Computed values

| formula | symmetry | theory | result |
|---|---|---|---|
| BaIrP | Cmce | DFT (r2SCAN) | minimum iridium–phosphorus bond distance d_min 2.24 angstrom; minimum barium–phosphorus bond distance d_min 3.38 angstrom |
| LaGe3 | Cmcm | DFT (r2SCAN) | Ge–Ge nearest-neighbor distance 2.47 angstrom; minimum lanthanum–germanium bond distance d_min 3.12 angstrom |
| FePd12Sb3 | P4/mmm | DFT (r2SCAN) | minimum iron–palladium bond distance d_min 2.73 angstrom; Pd–Pd nearest-neighbor distance 2.73 angstrom; minimum palladium–antimony bond distance d_min 2.78 angstrom |
| C11H6O4 | P-1 | r²SCAN+rVV10 | minimum carbon–hydrogen bond distance d_min 1.08 angstrom; minimum carbon–oxygen bond distance d_min 1.20 angstrom; C–C nearest-neighbor distance 1.35 angstrom |
| Sr4PdBi2Sb2 | C2/m | r²SCAN+rVV10 | minimum palladium–antimony bond distance d_min 2.66 angstrom; minimum strontium–palladium bond distance d_min 3.00 angstrom; Bi–Bi nearest-neighbor distance 3.19 angstrom |
| TiVSe4 | C2/m | r²SCAN+rVV10 | minimum vanadium–selenium bond distance d_min 2.51 angstrom; minimum titanium–selenium bond distance d_min 2.53 angstrom |
| CuMn3Cr2(PO4)6 | P1 | r²SCAN+U | minimum phosphorus–oxygen bond distance d_min 1.49 angstrom; minimum manganese–oxygen bond distance d_min 1.85 angstrom; minimum copper–oxygen bond distance d_min 1.89 angstrom; minimum chromium–oxygen bond distance d_min 2.00 angstrom |
| Sr8PdGa2 | C2/m | r²SCAN+rVV10 | minimum strontium–palladium bond distance d_min 3.01 angstrom; minimum strontium–gallium bond distance d_min 3.22 angstrom |